Relaxed structures from a DFT study of the etch step (*Ge)GeCl3 + HF(g) → *GeH + GeCl3F(g) (HF breaking the last Ge-Ge back bond; once the site has reacted with 2 Cl2) on Ge(100)-(2×1), with one Cl on each dimer atom

They can include metastable forms, forms that only their symmetry keeps from distorting, and reference structures, such as a clean host or a free molecule. Many lattices were held, and may come from another functional. Learned potentials proposed many of the starting structures, and made any amorphous part.

A slab (12 Cl, 56 Ge and 16 H atoms), relaxed in r2SCAN+rVV10 with the first 32 atoms held:
84
Lattice="11.3135 0 0 0 11.3135 0 0 0 25" pbc="T T F"
H 3.676 0.848 6.005
H 9.331 0.846 6
H 4.809 1.98 6.005
H 10.467 1.982 6
H 0.846 3.674 6
H 6.505 3.676 6.005
H 1.982 4.811 6
H 7.637 4.809 6.005
H 3.674 6.503 6
H 9.333 6.505 6.005
H 4.811 7.639 6
H 10.465 7.637 6.005
H 0.848 9.333 6.005
H 6.503 9.331 6
H 1.98 10.465 6.005
H 7.639 10.467 6
Ge 2.828 0 6.937
Ge 8.485 0 6.937
Ge 0 2.828 6.937
Ge 5.657 2.828 6.937
Ge 2.828 5.657 6.937
Ge 8.485 5.657 6.937
Ge 0 8.485 6.937
Ge 5.657 8.485 6.937
Ge 1.414 1.414 8.351
Ge 7.071 1.414 8.351
Ge 4.243 4.243 8.351
Ge 9.899 4.243 8.351
Ge 1.414 7.071 8.351
Ge 7.071 7.071 8.351
Ge 4.243 9.899 8.351
Ge 9.899 9.899 8.351
Ge 11.308 0.02 9.759
Ge 2.814 2.832 9.75
Ge 8.51 2.822 9.773
Ge 5.65 5.683 9.767
Ge 11.258 5.671 9.75
Ge 2.884 8.458 9.762
Ge 8.458 8.484 9.76
Ge 5.676 11.297 9.794
Ge 1.312 4.201 11.123
Ge 7.12 4.306 11.133
Ge 1.474 9.922 11.076
Ge 9.89 1.4 11.241
Ge 4.279 1.471 11.156
Ge 9.851 7.089 11.184
Ge 4.288 7.073 11.276
Ge 7.048 9.814 11.257
Ge 0.042 8.53 12.436
Ge 5.744 2.916 12.539
Ge 2.709 5.624 12.477
Ge 2.894 11.305 12.5
Ge 8.493 11.23 12.631
Ge 11.308 2.812 12.695
Ge 8.437 5.681 12.67
Ge 5.715 8.425 12.869
Ge 7.017 1.348 13.936
Ge 4.042 4.148 13.862
Ge 1.389 7.112 13.896
Ge 1.478 1.326 13.995
Ge 10.052 9.894 13.989
Ge 9.898 4.317 14.073
Ge 4.224 9.95 14.101
Ge 7.228 7.063 14.401
Ge 2.318 8.939 15.225
Ge 5.128 0.573 15.312
Ge 3.31 2.293 15.254
Ge 8.369 2.824 15.277
Cl 4.2 5.856 15.288
Ge 10.945 6.176 15.29
Ge 0.626 10.777 15.289
Ge 9.288 8.065 15.362
Cl 6.59 3.68 16.257
Cl 9.43 1.814 16.842
Ge 6.541 6.532 16.817
Cl 6.14 8.667 17.057
Cl 2.914 2.965 17.249
Cl 0.428 5.54 17.183
Cl 2.678 8.369 17.266
Cl 9.452 9.064 17.279
Cl 0.704 0.005 17.38
Cl 5.633 0.443 17.4
Cl 8.451 5.995 17.73
Cl 5.209 5.761 18.329

A slab (12 Cl, 56 Ge and 16 H atoms), relaxed in r2SCAN+rVV10 with the first 32 atoms held:
84
Lattice="11.3135 0 0 0 11.3135 0 0 0 27.5" pbc="T T F"
H 3.676 0.848 6.005
H 9.331 0.846 6
H 4.809 1.98 6.005
H 10.467 1.982 6
H 0.846 3.674 6
H 6.505 3.676 6.005
H 1.982 4.811 6
H 7.637 4.809 6.005
H 3.674 6.503 6
H 9.333 6.505 6.005
H 4.811 7.639 6
H 10.465 7.637 6.005
H 0.848 9.333 6.005
H 6.503 9.331 6
H 1.98 10.465 6.005
H 7.639 10.467 6
Ge 2.828 0 6.937
Ge 8.485 0 6.937
Ge 0 2.828 6.937
Ge 5.657 2.828 6.937
Ge 2.828 5.657 6.937
Ge 8.485 5.657 6.937
Ge 0 8.485 6.937
Ge 5.657 8.485 6.937
Ge 1.414 1.414 8.351
Ge 7.071 1.414 8.351
Ge 4.243 4.243 8.351
Ge 9.899 4.243 8.351
Ge 1.414 7.071 8.351
Ge 7.071 7.071 8.351
Ge 4.243 9.899 8.351
Ge 9.899 9.899 8.351
Ge 11.259 5.67 9.75
Ge 11.308 0.02 9.756
Ge 2.818 2.829 9.751
Ge 8.507 2.823 9.771
Ge 5.651 5.683 9.767
Ge 2.884 8.455 9.761
Ge 8.461 8.481 9.76
Ge 5.676 11.296 9.793
Ge 1.312 4.198 11.121
Ge 7.118 4.305 11.132
Ge 1.471 9.919 11.072
Ge 9.888 1.401 11.235
Ge 4.28 1.467 11.158
Ge 9.851 7.085 11.184
Ge 4.287 7.071 11.275
Ge 7.047 9.81 11.255
Ge 0.036 8.533 12.435
Ge 5.741 2.918 12.538
Ge 2.703 5.627 12.472
Ge 2.889 11.302 12.497
Ge 8.491 11.23 12.625
Ge 11.302 2.813 12.692
Ge 8.435 5.679 12.67
Ge 5.711 8.425 12.866
Ge 7.018 1.352 13.933
Ge 4.036 4.151 13.856
Ge 1.382 7.113 13.893
Ge 1.474 1.328 13.988
Ge 10.048 9.898 13.987
Ge 9.896 4.317 14.076
Ge 4.22 9.949 14.098
Ge 7.226 7.066 14.396
Ge 3.307 2.294 15.246
Ge 2.316 8.937 15.222
Ge 5.128 0.575 15.303
Ge 8.366 2.823 15.282
Cl 4.199 5.866 15.282
Ge 10.939 6.179 15.292
Ge 0.625 10.777 15.285
Ge 9.285 8.07 15.363
Cl 6.585 3.69 16.25
Ge 6.536 6.54 16.813
Cl 9.421 1.82 16.854
Cl 6.138 8.675 17.057
Cl 2.907 2.965 17.241
Cl 0.431 5.552 17.185
Cl 2.674 8.369 17.264
Cl 9.452 9.068 17.279
Cl 0.695 0.006 17.375
Cl 5.628 0.444 17.393
Cl 8.449 5.999 17.721
Cl 5.208 5.77 18.329

A slab (12 Cl, 1 F, 56 Ge and 17 H atoms), relaxed in r2SCAN+rVV10 with the first 32 atoms held:
86
Lattice="11.3135 0 0 0 11.3135 0 0 0 27.5" pbc="T T F"
H 3.676 0.848 6.005
H 9.331 0.846 6
H 4.809 1.98 6.005
H 10.467 1.982 6
H 0.846 3.674 6
H 6.505 3.676 6.005
H 1.982 4.811 6
H 7.637 4.809 6.005
H 3.674 6.503 6
H 9.333 6.505 6.005
H 4.811 7.639 6
H 10.465 7.637 6.005
H 0.848 9.333 6.005
H 6.503 9.331 6
H 1.98 10.465 6.005
H 7.639 10.467 6
Ge 2.828 0 6.937
Ge 8.485 0 6.937
Ge 0 2.828 6.937
Ge 5.657 2.828 6.937
Ge 2.828 5.657 6.937
Ge 8.485 5.657 6.937
Ge 0 8.485 6.937
Ge 5.657 8.485 6.937
Ge 1.414 1.414 8.351
Ge 7.071 1.414 8.351
Ge 4.243 4.243 8.351
Ge 9.899 4.243 8.351
Ge 1.414 7.071 8.351
Ge 7.071 7.071 8.351
Ge 4.243 9.899 8.351
Ge 9.899 9.899 8.351
Ge 11.261 5.669 9.75
Ge 11.308 0.02 9.757
Ge 2.819 2.828 9.752
Ge 8.508 2.822 9.771
Ge 5.65 5.684 9.765
Ge 2.882 8.458 9.761
Ge 8.459 8.481 9.76
Ge 5.675 11.298 9.793
Ge 1.315 4.198 11.123
Ge 7.117 4.303 11.128
Ge 1.472 9.922 11.074
Ge 9.89 1.4 11.237
Ge 4.282 1.468 11.162
Ge 9.851 7.084 11.181
Ge 4.284 7.071 11.272
Ge 7.046 9.812 11.252
Ge 0.034 8.533 12.432
Ge 5.745 2.919 12.544
Ge 2.704 5.628 12.477
Ge 2.891 11.303 12.501
Ge 8.49 11.229 12.624
Ge 11.305 2.813 12.693
Ge 8.438 5.672 12.663
Ge 5.705 8.429 12.858
Ge 7.026 1.347 13.937
Ge 4.037 4.155 13.866
Ge 1.378 7.117 13.892
Ge 1.478 1.332 13.991
Ge 10.045 9.897 13.983
Ge 9.898 4.314 14.075
Ge 4.219 9.949 14.104
Ge 7.233 7.073 14.364
Ge 2.307 8.944 15.224
Ge 5.136 0.569 15.308
Ge 3.314 2.29 15.255
Ge 8.374 2.821 15.292
Cl 4.173 5.881 15.299
Ge 10.938 6.179 15.289
Ge 0.615 10.785 15.282
Ge 9.283 8.069 15.359
Cl 6.534 3.724 16.128
Ge 6.529 6.517 16.759
Cl 9.361 1.904 16.945
Cl 6.1 8.638 17.053
Cl 0.423 5.552 17.183
Cl 2.915 2.952 17.252
Cl 2.651 8.38 17.27
Cl 9.411 9.056 17.282
Cl 0.647 0.014 17.369
Cl 5.666 0.45 17.385
Cl 8.434 5.956 17.677
Cl 5.224 5.734 18.336
H 6.409 3.929 19.059
F 6.846 3.136 19.277

A slab (9 Cl, 55 Ge and 17 H atoms), relaxed in r2SCAN+rVV10 with the first 32 atoms held:
81
Lattice="11.3135 0 0 0 11.3135 0 0 0 27.5" pbc="T T F"
H 3.676 0.848 6.005
H 9.331 0.846 6
H 4.809 1.98 6.005
H 10.467 1.982 6
H 0.846 3.674 6
H 6.505 3.676 6.005
H 1.982 4.81 6
H 7.637 4.809 6.005
H 3.674 6.503 6
H 9.333 6.505 6.005
H 4.81 7.639 6
H 10.465 7.637 6.005
H 0.848 9.333 6.005
H 6.503 9.331 6
H 1.98 10.465 6.005
H 7.639 10.467 6
Ge 2.828 0 6.937
Ge 8.485 0 6.937
Ge 0 2.828 6.937
Ge 5.657 2.828 6.937
Ge 2.828 5.657 6.937
Ge 8.485 5.657 6.937
Ge 0 8.485 6.937
Ge 5.657 8.485 6.937
Ge 1.414 1.414 8.351
Ge 7.071 1.414 8.351
Ge 4.243 4.243 8.351
Ge 9.899 4.243 8.351
Ge 1.414 7.071 8.351
Ge 7.071 7.071 8.351
Ge 4.243 9.899 8.351
Ge 9.899 9.899 8.351
Ge 0.002 5.644 9.744
Ge 5.662 0.019 9.793
Ge 11.299 0.013 9.764
Ge 2.826 2.834 9.76
Ge 8.509 2.796 9.767
Ge 5.638 5.674 9.758
Ge 2.851 8.46 9.765
Ge 8.468 8.502 9.754
Ge 7.085 4.253 11.097
Ge 9.912 7.084 11.104
Ge 1.425 9.9 11.109
Ge 4.264 1.489 11.201
Ge 1.372 4.201 11.181
Ge 4.24 7.052 11.25
Ge 7.069 9.895 11.223
Ge 9.898 1.394 11.261
Ge 8.506 5.648 12.461
Ge 11.31 8.5 12.501
Ge 2.838 11.311 12.501
Ge 5.702 2.963 12.619
Ge 2.738 5.62 12.612
Ge 0.021 2.791 12.705
Ge 5.692 8.471 12.674
Ge 8.483 11.279 12.708
Ge 7.005 1.441 14.027
Ge 9.886 4.319 13.98
Ge 7.192 7.03 13.956
Ge 1.35 7.094 13.992
Ge 4.223 9.93 13.993
Ge 1.428 1.262 14.073
Ge 4.033 4.158 14.084
Ge 9.96 9.822 14.086
H 6.399 6.081 14.837
Ge 2.387 8.914 15.227
Ge 5.141 0.478 15.296
Ge 3.286 2.186 15.33
Ge 8.416 2.926 15.333
Ge 10.806 6.17 15.289
Ge 9.006 7.932 15.291
Ge 0.582 10.65 15.338
Cl 4.25 5.597 15.739
Cl 9.704 1.741 16.596
Cl 7.2 4.093 16.688
Cl 2.964 8.416 17.244
Cl 0.016 5.578 17.293
Cl 8.422 8.384 17.316
Cl 5.725 11.293 17.307
Cl 2.78 2.687 17.357
Cl 0.374 10.832 17.482

A slab (12 Cl, 1 F, 56 Ge and 17 H atoms), relaxed in r2SCAN+rVV10 with the first 32 atoms held:
86
Lattice="11.3135 0 0 0 11.3135 0 0 0 27.5" pbc="T T F"
H 3.676 0.848 6.005
H 9.331 0.846 6
H 4.809 1.98 6.005
H 10.467 1.982 6
H 0.846 3.674 6
H 6.505 3.676 6.005
H 1.982 4.811 6
H 7.637 4.809 6.005
H 3.674 6.503 6
H 9.333 6.505 6.005
H 4.811 7.639 6
H 10.465 7.637 6.005
H 0.848 9.333 6.005
H 6.503 9.331 6
H 1.98 10.465 6.005
H 7.639 10.467 6
Ge 2.828 0 6.937
Ge 8.485 0 6.937
Ge 0 2.828 6.937
Ge 5.657 2.828 6.937
Ge 2.828 5.657 6.937
Ge 8.485 5.657 6.937
Ge 0 8.485 6.937
Ge 5.657 8.485 6.937
Ge 1.414 1.414 8.351
Ge 7.071 1.414 8.351
Ge 4.243 4.243 8.351
Ge 9.899 4.243 8.351
Ge 1.414 7.071 8.351
Ge 7.071 7.071 8.351
Ge 4.243 9.899 8.351
Ge 9.899 9.899 8.351
Ge 2.816 2.832 9.743
Ge 11.304 0.019 9.752
Ge 8.506 2.827 9.776
Ge 5.655 5.686 9.766
Ge 11.25 5.672 9.757
Ge 2.892 8.454 9.76
Ge 8.464 8.475 9.766
Ge 5.679 11.291 9.794
Ge 4.283 1.473 11.143
Ge 1.311 4.198 11.115
Ge 7.122 4.319 11.143
Ge 1.471 9.916 11.057
Ge 9.881 1.389 11.233
Ge 9.842 7.081 11.213
Ge 4.302 7.077 11.279
Ge 7.06 9.81 11.26
Ge 0.053 8.529 12.435
Ge 2.877 0.003 12.469
Ge 5.739 2.921 12.525
Ge 2.715 5.625 12.453
Ge 8.495 11.223 12.642
Ge 11.3 2.801 12.674
Ge 8.416 5.679 12.731
Ge 5.724 8.438 12.883
Ge 4.04 4.154 13.836
Ge 7.005 1.355 13.922
Ge 1.408 7.104 13.882
Ge 1.47 1.329 13.977
Ge 10.068 9.885 13.992
Ge 9.907 4.282 14.081
Ge 4.21 9.979 14.059
Ge 7.248 7.121 14.488
Ge 3.29 2.315 15.233
Cl 4.287 5.886 15.217
Ge 2.338 8.94 15.203
Ge 5.099 0.6 15.28
Ge 8.372 2.793 15.282
Ge 10.996 6.122 15.277
Ge 0.642 10.775 15.289
Ge 9.386 8.023 15.369
F 7.364 10.153 15.521
Cl 6.594 3.704 16.207
H 7.087 9.754 16.355
Cl 9.379 1.774 16.874
Ge 6.629 6.526 16.977
Cl 2.872 2.988 17.222
Cl 0.505 5.561 17.181
Cl 2.816 8.398 17.231
Cl 9.681 8.894 17.335
Cl 0.73 0.021 17.373
Cl 5.491 0.436 17.398
Cl 6.344 8.604 17.719
Cl 8.52 5.848 17.816
Cl 5.195 5.65 18.333

A slab (12 Cl, 1 F, 56 Ge and 17 H atoms), relaxed in r2SCAN+rVV10 with the first 32 atoms held:
86
Lattice="11.3135 0 0 0 11.3135 0 0 0 27.5" pbc="T T F"
H 3.676 0.848 6.005
H 9.331 0.846 6
H 4.809 1.98 6.005
H 10.467 1.982 6
H 0.846 3.674 6
H 6.505 3.676 6.005
H 1.982 4.811 6
H 7.637 4.809 6.005
H 3.674 6.503 6
H 9.333 6.505 6.005
H 4.811 7.639 6
H 10.465 7.637 6.005
H 0.848 9.333 6.005
H 6.503 9.331 6
H 1.98 10.465 6.005
H 7.639 10.467 6
Ge 2.828 0 6.937
Ge 8.485 0 6.937
Ge 0 2.828 6.937
Ge 5.657 2.828 6.937
Ge 2.828 5.657 6.937
Ge 8.485 5.657 6.937
Ge 0 8.485 6.937
Ge 5.657 8.485 6.937
Ge 1.414 1.414 8.351
Ge 7.071 1.414 8.351
Ge 4.243 4.243 8.351
Ge 9.899 4.243 8.351
Ge 1.414 7.071 8.351
Ge 7.071 7.071 8.351
Ge 4.243 9.899 8.351
Ge 9.899 9.899 8.351
Ge 2.805 2.837 9.738
Ge 11.304 0.023 9.758
Ge 8.507 2.827 9.774
Ge 5.657 5.688 9.772
Ge 11.252 5.673 9.751
Ge 2.888 8.454 9.76
Ge 8.467 8.468 9.773
Ge 5.683 11.287 9.787
Ge 4.267 1.462 11.117
Ge 1.306 4.203 11.115
Ge 7.132 4.317 11.144
Ge 1.47 9.916 11.063
Ge 9.881 1.4 11.239
Ge 9.846 7.063 11.219
Ge 4.293 7.075 11.283
Ge 7.058 9.809 11.262
Ge 0.035 8.538 12.434
Ge 5.697 2.928 12.48
Ge 2.692 5.638 12.463
Ge 2.902 11.299 12.471
Ge 8.47 11.252 12.641
Ge 0 2.805 12.687
Ge 8.464 5.624 12.75
Ge 5.726 8.424 12.882
Ge 4.022 4.148 13.819
Ge 6.966 1.411 13.886
Ge 1.388 7.125 13.892
Ge 1.493 1.324 13.956
Ge 10.061 9.926 13.979
Ge 4.229 9.966 14.086
Ge 9.948 4.247 14.173
Ge 7.267 7.08 14.443
Ge 3.294 2.316 15.232
Cl 4.318 5.875 15.196
Ge 2.336 8.95 15.217
Ge 5.111 0.604 15.293
Ge 8.386 2.712 15.315
Ge 10.969 6.189 15.316
Ge 0.65 10.79 15.276
Ge 9.329 8.095 15.365
Cl 9.134 1.062 16.487
Cl 6.778 3.669 16.465
Ge 6.55 6.616 16.887
Cl 6.187 8.757 17.079
Cl 2.848 3.052 17.193
Cl 0.778 0.09 17.345
Cl 0.5 5.829 17.256
Cl 2.763 8.45 17.26
Cl 9.587 9.068 17.286
Cl 5.532 0.474 17.4
F 9.685 3.673 17.53
H 9.272 4.467 17.828
Cl 8.365 6.264 18.11
Cl 5.115 5.813 18.284

A slab (12 Cl, 1 F, 56 Ge and 17 H atoms), relaxed in r2SCAN+rVV10 with the first 32 atoms held:
86
Lattice="11.3135 0 0 0 11.3135 0 0 0 27.5" pbc="T T F"
H 3.676 0.848 6.005
H 9.331 0.846 6
H 4.809 1.98 6.005
H 10.467 1.982 6
H 0.846 3.674 6
H 6.505 3.676 6.005
H 1.982 4.811 6
H 7.637 4.809 6.005
H 3.674 6.503 6
H 9.333 6.505 6.005
H 4.811 7.639 6
H 10.465 7.637 6.005
H 0.848 9.333 6.005
H 6.503 9.331 6
H 1.98 10.465 6.005
H 7.639 10.467 6
Ge 2.828 0 6.937
Ge 8.485 0 6.937
Ge 0 2.828 6.937
Ge 5.657 2.828 6.937
Ge 2.828 5.657 6.937
Ge 8.485 5.657 6.937
Ge 0 8.485 6.937
Ge 5.657 8.485 6.937
Ge 1.414 1.414 8.351
Ge 7.071 1.414 8.351
Ge 4.243 4.243 8.351
Ge 9.899 4.243 8.351
Ge 1.414 7.071 8.351
Ge 7.071 7.071 8.351
Ge 4.243 9.899 8.351
Ge 9.899 9.899 8.351
Ge 11.261 5.669 9.75
Ge 11.308 0.02 9.757
Ge 2.82 2.828 9.752
Ge 8.508 2.822 9.77
Ge 5.65 5.684 9.765
Ge 2.883 8.458 9.761
Ge 8.459 8.481 9.76
Ge 5.675 11.298 9.794
Ge 1.315 4.198 11.123
Ge 7.116 4.303 11.127
Ge 1.472 9.921 11.074
Ge 9.89 1.4 11.237
Ge 4.282 1.468 11.163
Ge 9.851 7.084 11.181
Ge 4.284 7.071 11.272
Ge 7.046 9.812 11.253
Ge 0.034 8.533 12.432
Ge 5.745 2.919 12.544
Ge 2.704 5.628 12.477
Ge 2.891 11.303 12.502
Ge 8.49 11.229 12.624
Ge 11.306 2.812 12.692
Ge 8.438 5.672 12.662
Ge 5.705 8.429 12.858
Ge 7.026 1.348 13.936
Ge 4.038 4.155 13.866
Ge 1.379 7.117 13.892
Ge 1.478 1.332 13.992
Ge 10.046 9.897 13.983
Ge 9.899 4.315 14.073
Ge 4.22 9.949 14.104
Ge 7.234 7.073 14.364
Ge 2.308 8.944 15.224
Ge 5.137 0.57 15.308
Ge 3.315 2.29 15.255
Ge 8.375 2.822 15.29
Cl 4.174 5.88 15.3
Ge 10.939 6.179 15.29
Ge 0.616 10.784 15.283
Ge 9.283 8.069 15.359
Cl 6.538 3.721 16.135
Ge 6.528 6.516 16.759
Cl 9.371 1.898 16.934
Cl 6.096 8.636 17.051
Cl 0.424 5.55 17.183
Cl 2.916 2.953 17.253
Cl 2.648 8.376 17.27
Cl 9.407 9.059 17.281
Cl 0.65 0.011 17.371
Cl 5.668 0.448 17.385
Cl 8.434 5.96 17.679
Cl 5.225 5.732 18.337
H 6.44 3.951 19.073
F 6.899 3.173 19.299
